With CHGNet 0.3.0 (machine-learned potential), we obtain for ReTe2 (space group #205) (+0.8% biaxial strain in the (110) plane) an average volume per atom of 23.8 A^3/atom.

With PET-MAD-S 1.6+D3(BJ) (machine-learned potential), we obtain for ordered GaP0.25As0.5Sb0.25 (space group #8) an average volume per atom of 23.2 A^3/atom.

With PBE, we obtain for MgSnTa2O8 (space group #38) (-1% biaxial strain in the (010) plane) an average volume per atom of 13.9 A^3/atom.

With PET-OMat-S (machine-learned potential), we obtain for SnSi6C7 (space group #160) (+1.5% uniaxial strain along [1-100]) an average volume per atom of 11.4 A^3/atom.

Calculations on Cs2RbInF6 (space group #225) (-4.5% uniaxial strain along [111]) with PBEsol yield an average volume per atom of 20.8 A^3/atom.

Calculations on MgAl2 (space group #65) with EAM (force field) yield an average volume per atom of 18.2 A^3/atom.

Calculations on Cu2ZnSnSSe3 (space group #8) (+2% biaxial strain in the (001) plane) with PBEsol+D3(BJ) yield an average volume per atom of 21.4 A^3/atom.

With LDA, we obtain for ordered Sn0.5Ge0.25Si0.25 (space group #25) an average volume per atom of 26.9 A^3/atom.